[HSE06 on r²SCAN geometries] a-InGaZnO₄ (cooling rate 3 K/ps), Ga atom (bonded to 5 O; 3.81 Å from the defect) at an O vacancy holding one H (charge +1; as H on metal; the missing O was bonded to 1 In, 1 Ga and 2 Zn; nearest metals Ga at 1.9 Å, Zn at 2.1 Å, Zn at 2.5 Å, In at 2.6 Å and Ga at 3.5 Å) (remark: such values missed their lab check; a learned potential made the glass): ⁷¹Ga quadrupolar coupling constant C_Q = -16.9 MHz
[RPBE//rev-vdW-DF2] atomic H adsorbed on Ni/Si-terminated NiSi(111) precovered with 2.6 H per nm², slab area 1.54 × 10⁻¹⁴ cm² per cell (remark: the same calculation in rev-vdW-DF2 missed its lab check on clean surfaces; the layer rearranges into a higher form than its reference, and a lower one may exist): energy of formation from H₂(g) = -0.09 eV
[CCSD(T)//PBE0-D3(BJ)] gas-phase reaction Se(OMe)2 → SeH(OMe) + HCHO (remark: not checked against measurements): reaction enthalpy at 298 K = 35.2 kJ mol⁻¹
[r²SCAN+rVV10] silanol-terminated SiO₂(101) in the α-cristobalite structure, αOH = 4.9 OH/nm² (single silanols only), reaction O-Hf(NEtMe)3* + OH → O-Hf(NEtMe)2(OH)* + NEtMe (ligand's substitution by a radical; following O-H* + Hf(NEtMe)4 → O-Hf(NEtMe)3* + HNEtMe; the grafted Hf is bonded to one O and one OH of the surface), slab model with a 1.63 nm² lateral cell: interatomic distance of the newly created Hf-O bond in the reaction product = 2.01 Å
[DFT-r2SCAN] Al₂Lu [Fd3̄m, cubic], missing Lu atom (V_Lu): defect relaxation volume (192-site supercell) = -3.7 Å3, distance from the vacancy to the nearest Lu atom = 3.17 Å
[binary-encounter-Bethe (BEB) theory on Hartree-Fock orbitals with an ωB97M-V threshold] gaseous Mo(C6H6)2, name: bis(benzene)molybdenum (remark: not checked against measurements; Hartree-Fock's electronic state may differ from DFT's): total ionization cross section at an incident electron energy of 50 eV = 34.6 Å², total ionization cross section at an incident electron energy of 70 eV = 35.7 Å², total ionization cross section at an incident electron energy of 100 eV = 34.1 Å², total ionization cross section at an incident electron energy of 200 eV = 26.5 Å², total ionization cross section at an incident electron energy of 500 eV = 15.3 Å², total ionization cross section at an incident electron energy of 1000 eV = 9.23 Å²
[transition-state theory on ωB97M-V//PBE0-D3(BJ)] gas-phase reaction Ti(NMe2)3(NEt2) → TiH(NMe2)3 + EtN=CHMe (remark: not checked against measurements): decadic logarithm of k∞ in s⁻¹ at a temperature of 200 °C = -7.3, decadic logarithm of k∞ in s⁻¹ at a temperature of 300 °C = -3.8, decadic logarithm of k∞ in s⁻¹ at a temperature of 400 °C = -1.2
[PBEsol on HSE06 geometries] zircon-type HfO₄Si, N-on-O substitution (N_O), spin-1 center in the +3 charge state, symmetry close to C1 (remark: such values missed their lab check; this charge is never the stable one; a lower, rearranged state exists; not corrected for spin contamination): spin-spin contribution to the zero-field splitting D = 36897 MHz, unsigned ZFS E value (electron spin dipolar term only) = 418 MHz
[DFT-PBEsol] wurtzite GaN with Y on 16.7% of the cation sites, (0001) film at +3% biaxial strain, one quasi-random Ga40Y8N48 cell, single domain (remark: not checked against measurements): piezoelectric modulus e33 = 1.91 C/m², piezoelectric modulus e31 = -0.34 C/m², piezoelectric modulus e15 = -0.16 C/m², clamped-film piezoelectric coefficient e31,f = -1.12 C/m²
[B2GP-PLYP-D3(BJ)//ωB97X-D3(BJ)] reaction SiHClI₂(g) + e⁻ → SiHI₂⁻(g) + Cl(g) (remark: not checked against measurements): thermodynamic threshold energy at 0 K = 1.70 eV
[ωB97M-V//ωB97X-D3(BJ)] dissociation of MoO₂ClBr⁻ into MoO₂Cl⁻ and Br in the gas phase (remark: not checked against measurements; a ground state's spin is unsure): ΔE of dissociation at 0 K = 3.67 eV
[rev-vdW-DF2 on r²SCAN+rVV10 geometries] single Bi adatom on a free-standing h-BN monolayer containing a single B vacancy (remark: the same calculation in r2SCAN+rVV10 missed its lab check; the saddle is unconfirmed): ΔETS for atom permeation, referenced to the gas-phase atom = -0.89 eV, transition-state energy for passing through the sheet, relative to an adatom on the pristine sheet = -0.72 eV
[rev-vdW-DF2] the reaction CH3CNCH* + O* → CH2CNCH* + OH* on Ir(111) (remark: this method missed its lab check): transition-state energy relative to the separately adsorbed reactants = 1.12 eV
[HSE06+rVV10 on r²SCAN+rVV10 geometries] lone lithium atom on a free-standing one-layer 1T-HfSe₂ membrane with one missing Se atom in the top face, adsorbed state reached from the upper face, periodic substrate layer of 47 atoms (remark: the spin state depends on the k-mesh): E_HOMO − E_vac (atom side) = -4.71 eV, energy of the lowest unoccupied state referenced to the atom-side vacuum level = -4.45 eV
[CCSD(T)//ωB97X-D3(BJ)] reaction TiO(OH)(g) + e⁻ → Ti(OH)⁻(g) + O(g) (remark: not checked against measurements; some of this molecule's thresholds have a large triples correction): thermodynamic threshold energy at 0 K = 6.23 eV
[r²SCAN ΔSCF on r²SCAN+rVV10 geometries] F–Si(100)(2×1) with one Si–F bond per dimer atom, surface F atom (bonded to Si, and to Zr of the adsorbate; level with the adsorbate-free surface's top heavy atom; one of 2 alike) beside reacted ZrCl4 (split into Cl3FZr (with F from the slab, on F) and Cl (on Si)), coverage 0.85 × 10¹⁴ cm⁻² (remark: its lab check passed, but had no case like this; other products may be lower): EB(F 1s) (adsorbate-free surface E_vac = 0, calibrated to one experimental line) = 692.09 eV